DFT results

At the PBEsol on r2SCAN+rVV10 geometries level, a free-standing (100) slab of monoclinic (P21/c) ZrO2 with 6 cation layers (1 O adsorbed as peroxide per 28 Å² cell on each surface) (remark: not checked against measurements) shows an E_surf (mean of both faces, relative to the crystal and free O2 at 0 K) of 1.75 J/m^2, an excess energy over the bulk monoclinic (P21/c) polymorph and free O2 molecules at 0 K of 504.3 meV per cation, a ΔE per O added as peroxide (from bare film + O2, ΔE < 0 favourable) of 0.265 eV and an absolute value of the vacuum-level discontinuity across the film of 0.00 eV.
According to ωB97M-V//PBE0-D3(BJ), the gas-phase reaction Co(iPr-amd)2 → Co(iPr-amd)(CH3) + CH3CH(CH3)NCNCH(CH3)CH3 (iPr-amd: N,N'-diisopropylacetamidinate) (remark: not checked against measurements) has a ΔH_rxn at 298 K of 242.6 kJ/mol.
According to B2GP-PLYP-D3(BJ)//ωB97X-D3(BJ), the gas-phase dissociative electron attachment e⁻ + CoH(chd) → Co(chd) + H⁻ (chd: 1,3-cyclohexadiene) (remark: not checked against measurements; spin-contaminated; a ground state's spin is unsure) has a thermochemical reaction threshold ΔE(0 K) of 2.59 eV.
According to RPBE on rescaled r2SCAN geometries, one additional F atom incorporated in an amorphous Mo2C matrix (single-cell value, strongest binding site, Mo neighbor distances 2.22/2.23/2.23/2.26 Å, w/o ZPE) (remark: not checked against measurements; a most stable site has a host atom moved to another place, and a lower one may have been missed; a learned potential made the glass) has a solution energy per atom at the energetically most favourable site, relative to F2(g) of -0.73 eV.
At the ωB97X-D3(BJ) level, gaseous Si(SH)4 (name: tetrakis(sulfanyl)silane) shows a zero-point vibrational energy of 1.111 eV.
According to rev-vdW-DF2//r2SCAN+rVV10, CF2 adsorbed on the hydroxylated monoclinic HfO2 (001) surface (7.6 bridging OH/nm²) (coverage 0.95 per nm², reacted: split into CF (on Hf and O) and F (on Hf), 1 C-F bond opened) (remark: not checked against measurements; other products may be lower) has an energy change on reactive adsorption of the gas-phase molecule (negative if exothermic) of -2.69 eV.
According to scalar-relativistic PBE0, the Cl–Mn pair (neutral atoms, isolated) (most stable electronic state found, E = 0 for the dissociated atoms) (remark: not checked against measurements) has an E_int at R = 1.1 Å of 42.26 eV, an E_int at R = 1.2 Å of 26.75 eV, an E_int at R = 1.3 Å of 16.43 eV, an E_int at R = 1.4 Å of 9.459 eV, an E_int at R = 1.5 Å of 4.755 eV and an E_int at R = 1.6 Å of 1.629 eV.
According to DFT-PBEsol, wurtzite GaN co-doped with Zn (12.5% of cation sites) and W (4.17% of cation sites) (no applied stress, one SQS realization with cell contents Ga40Zn6W2N48, uniformly poled (one domain)) (remark: not checked against measurements) has a stiffness matrix element C11 of 312 GPa, a stiffness matrix element C12 of 125 GPa, a stiffness matrix element C13 of 94 GPa, a stiffness matrix element C33 of 328 GPa and a stiffness matrix element C44 of 80 GPa.